{"compound": "cubic Al2ScLi", "space_group": "#216", "method": "r2SCAN+rVV10", "mass density [g/cc]": 2.61, "cohesive energy [eV per atom]": 3.53, "DOS at the Fermi level [per eV per atom]": 0.325}
{"compound": "orthorhombic RuSbAs", "space_group": "#31", "method": "r2SCAN+rVV10", "mass density [g/cc]": 8.70, "energy above the convex hull of competing phases [meV per atom]": 27, "cohesive energy [eV per atom]": 4.54, "measured": "RuSbAs (loellingite, Pnnm): density 8.45 g/cm³ (298 K)"}
{"compound": "tetragonal RhLaAs", "space_group": "#109", "method": "r2SCAN", "mass density [g/cc]": 7.96, "energy above the convex hull of competing phases [meV per atom]": -1, "cohesive energy [eV per atom]": 5.37, "DOS at the Fermi level [per eV per atom]": 0.50}
{"compound": "Ga5Nd3O12 garnet", "method": "r2SCAN", "mass density [g/cc]": 6.56, "energy above the convex hull of competing phases [meV per atom]": -27, "measured": "density 6.614 g/cm³ (garnet, cubic, 293 K, X-ray)"}
{"compound": "elpasolite-type FeLiK2F6", "method": "r2SCAN", "mass density [g/cc]": 3.33, "energy above the convex hull of competing phases [meV per atom]": -24, "cohesive energy [eV per atom]": 4.31}
{"compound": "CdGa36P36S", "space_group": "R3", "system": "no spin", "method": "r2SCANh", "mass density [g/cc]": 4.17}
{"compound": "tetragonal AuI (gold monoiodide)", "space_group": "#129", "method": "optB86b-vdW", "mass density [g/cc]": 9.24, "energy above the convex hull of competing phases [meV per atom]": 148, "measured": "AuI (tetragonal, P42/ncm): density 8.25 g/cm³"}
{"compound": "Mg3Sb2Se6", "space_group": "C2/m", "method": "r2SCAN", "mass density [g/cc]": 4.82, "energy above the convex hull of competing phases [meV per atom]": 84, "cohesive energy [eV per atom]": 3.16}
{"compound": "monoclinic Ga2InSe3S", "space_group": "#9", "method": "r2SCAN+rVV10", "mass density [g/cc]": 4.77, "energy above the convex hull of competing phases [meV per atom]": 38, "cohesive energy [eV per atom]": 3.51}
{"compound": "Ga2TeSe", "space_group": "P63mc", "method": "r2SCAN+D4", "mass density [g/cc]": 5.22, "energy above the convex hull of competing phases [meV per atom]": 33}
{"compound": "K8Bi3Ta5O24", "space_group": "R3", "method": "HSE06", "mass density [g/cc]": 5.77, "energy above the convex hull of competing phases [meV per atom]": 34}
{"compound": "tetragonal Pd4AgO5", "space_group": "#84", "method": "r2SCAN", "mass density [g/cc]": 7.87, "energy above the convex hull of competing phases [meV per atom]": 12, "cohesive energy [eV per atom]": 3.86, "DOS at the Fermi level [per eV per atom]": 0.35}
{"compound": "orthorhombic Sc2SiS", "space_group": "#63", "method": "r2SCAN", "mass density [g/cc]": 3.48, "energy above the convex hull of competing phases [meV per atom]": 0, "cohesive energy [eV per atom]": 5.42, "DOS at the Fermi level [per eV per atom]": 0.44}
{"compound": "trigonal Mg2Sb3B4F25", "space_group": "#143", "method": "r2SCAN+rVV10", "mass density [g/cc]": 3.58, "energy above the convex hull of competing phases [meV per atom]": 28, "cohesive energy [eV per atom]": 4.75}
{"compound": "hexagonal Ga3Cu2Dy", "space_group": "#191", "method": "r2SCAN", "mass density [g/cc]": 8.60, "energy above the convex hull of competing phases [meV per atom]": 46, "DOS at the Fermi level [per eV per atom]": 0.25}
{"compound": "trigonal Te3Se", "space_group": "#156", "method": "r2SCAN+rVV10", "mass density [g/cc]": 6.21, "energy above the convex hull of competing phases [meV per atom]": 61, "cohesive energy [eV per atom]": 2.51}